{"formula": "triclinic K₂MoBrCl₆", "sg": "P1", "xc": "r2SCAN+U+rVV10", "electron density-of-states effective mass [m_0]": 4.9, "effective DOS Nc (T = 300 K) [cm⁻³]": 2.7e+20, "energy distance to the next-lowest conduction band with the same spin orientation [eV]": 0.12, "absolute energy difference between the majority- and minority-spin conduction band edges [eV]": 1.40, "mh [m_0]": 2.6, "DOS effective mass m*_DOS (holes) [m_0]": 2.0}
{"formula": "C9H15NO", "sg": "P21", "xc": "r2SCAN+rVV10", "electron density-of-states effective mass [m_0]": 3.3, "effective DOS Nc (T = 300 K) [cm⁻³]": 1.5e+20, "energy offset of the second conduction band from the first [eV]": 0.41, "mh [m_0]": 10, "DOS effective mass m*_DOS (holes) [m_0]": 11, "NV (300 K) [cm⁻³]": 9.2e+20}
{"formula": "monoclinic K₃Y₂NpTe₆", "sg": "C2/m", "xc": "r2SCAN+rVV10", "electron density-of-states effective mass [m_0]": 0.91, "effective DOS Nc (T = 300 K) [cm⁻³]": 2.2e+19, "energy distance to the next-lowest conduction band with the same spin orientation [eV]": 0.15, "absolute energy difference between the majority- and minority-spin conduction band edges [eV]": 0.15, "mh [m_0]": 0.87, "DOS effective mass m*_DOS (holes) [m_0]": 0.58}
{"formula": "tetragonal MgCdZn₂Te₄", "sg": "I4̄2m", "xc": "r2SCAN+rVV10", "electron density-of-states effective mass [m_0]": 0.14, "effective DOS Nc (T = 300 K) [cm⁻³]": 1.3e+18, "energy offset of the second conduction band from the first [eV]": 0.91, "mh [m_0]": 0.60, "DOS effective mass m*_DOS (holes) [m_0]": 1.4, "NV (300 K) [cm⁻³]": 4.2e+19}
{"formula": "cubic CuAlCr₄Se₈", "sg": "F4̄3m", "xc": "DFT-r2SCAN", "electron density-of-states effective mass [m_0]": 0.19, "effective DOS Nc (T = 300 K) [cm⁻³]": 2e+18, "energy distance to the next-lowest conduction band with the same spin orientation [eV]": 0.72, "absolute energy difference between the majority- and minority-spin conduction band edges [eV]": 0.17, "mh [m_0]": 2.3, "DOS effective mass m*_DOS (holes) [m_0]": 4.7}
{"formula": "orthorhombic SrLaO₂I", "sg": "Cmcm", "xc": "r2SCAN+rVV10", "electron density-of-states effective mass [m_0]": 1.8, "effective DOS Nc (T = 300 K) [cm⁻³]": 6.1e+19, "energy offset of the second conduction band from the first [eV]": 0.07, "mh [m_0]": 2.4, "DOS effective mass m*_DOS (holes) [m_0]": 8.1, "NV (300 K) [cm⁻³]": 5.7e+20}
{"formula": "orthorhombic BaIn₂Se₄", "sg": "Fddd", "xc": "r2SCAN+rVV10", "electron density-of-states effective mass [m_0]": 0.26, "effective DOS Nc (T = 300 K) [cm⁻³]": 3.4e+18, "energy offset of the second conduction band from the first [eV]": 0.38, "mh [m_0]": 1.3, "DOS effective mass m*_DOS (holes) [m_0]": 2.7, "NV (300 K) [cm⁻³]": 1.1e+20}
{"formula": "Sr2Co3O8", "sg": "P-1", "xc": "r2SCAN+U", "electron density-of-states effective mass [m_0]": 14, "effective DOS Nc (T = 300 K) [cm⁻³]": 1.3e+21, "energy distance to the next-lowest conduction band with the same spin orientation [eV]": 0.13, "absolute energy difference between the majority- and minority-spin conduction band edges [eV]": 0.09, "mh [m_0]": 3.6, "DOS effective mass m*_DOS (holes) [m_0]": 2.3}
{"formula": "tetragonal NaPb", "sg": "I4₁/acd", "xc": "DFT-r2SCAN", "electron density-of-states effective mass [m_0]": 0.63, "effective DOS Nc (T = 300 K) [cm⁻³]": 1.3e+19, "energy offset of the second conduction band from the first [eV]": 0.00, "mh [m_0]": 0.16, "DOS effective mass m*_DOS (holes) [m_0]": 0.22, "NV (300 K) [cm⁻³]": 2.6e+18}
{"formula": "orthorhombic CsBeAsO₄", "sg": "Pna2₁", "xc": "DFT-r2SCAN", "electron density-of-states effective mass [m_0]": 0.49, "effective DOS Nc (T = 300 K) [cm⁻³]": 8.6e+18, "energy offset of the second conduction band from the first [eV]": 1.10, "mh [m_0]": 4.7, "DOS effective mass m*_DOS (holes) [m_0]": 5.2, "NV (300 K) [cm⁻³]": 3e+20}
{"formula": "monoclinic Na₂RuBr₆", "sg": "P2₁/c", "xc": "r2SCAN+rVV10", "electron density-of-states effective mass [m_0]": 13, "effective DOS Nc (T = 300 K) [cm⁻³]": 1.1e+21, "energy distance to the next-lowest conduction band with the same spin orientation [eV]": 0.00, "mh [m_0]": 7.2, "DOS effective mass m*_DOS (holes) [m_0]": 7.2, "NV (300 K) [cm⁻³]": 4.9e+20}
{"formula": "triclinic C₁₂H₁₂O₃SeW", "sg": "P1̄", "xc": "r2SCAN+rVV10", "electron density-of-states effective mass [m_0]": 8.4, "effective DOS Nc (T = 300 K) [cm⁻³]": 6.1e+20, "energy offset of the second conduction band from the first [eV]": 0.01, "DOS effective mass m*_DOS (holes) [m_0]": 20, "NV (300 K) [cm⁻³]": 2.3e+21, "VB1–VB2 splitting [eV]": 0.00}